Calculated properties

As measured, Y2O3 (cubic, Ia-3) has a formation enthalpy of -1905 kJ/mol, or -3.949 eV/atom (298 K). With HSE06, we obtain for hexagonal Y2O3 (P-3m1) a formation energy of -3.65 eV/atom.
Calculations on Na2CdZnF6 (R3) with LDA yield a formation energy of -2.61 eV/atom.
Calculations on chalcopyrite CdSiP2 with G₀W₀@r²SCAN (with r²SCAN's spin-orbit coupling added) yield a calculated least direct gap by G0W0 with spin-orbit coupling of 2.15 eV and a calculated excess of the least direct gap over the band gap by G0W0 with spin-orbit coupling of 0.00 eV.
Calculations on SrPb2P2 (R-3m) with r2SCAN yield a volume of 29.2 Å³/atom.
Calculations on CsSbI4 (Cmcm) with HSE06 yield a calculated least direct gap of 0.86 eV.
Calculations on Cs3Nb(O2)4 (I-42m) with r2SCAN yield a density of 4.49 g/cm³, an energy above competing phases of 76 meV/atom and a cohesive energy of 4.14 eV/atom.
With r2SCAN, we obtain for cubic perovskite CsMgCl3 (Pm-3m) a magnetic moment of 0.00 μB/atom.
With HSE06, we obtain for MgGeF6 (R-3) a calculated band gap of 8.73 eV.
Calculations on IrTe2 (P-3m1) with r2SCAN yield a magnetic moment of 0.00 μB/atom.
With r2SCAN, we obtain for LiMg2Tl5 (R-3m) a formation energy of -0.04 eV/atom.
Calculations on AuVO3 (C2/m) with r²SCAN+rVV10 yield a formation energy of -1.68 eV/atom.
With r²SCAN+rVV10, we obtain for YAg2Hg (Pmmn) a volume of 20.5 Å³/atom.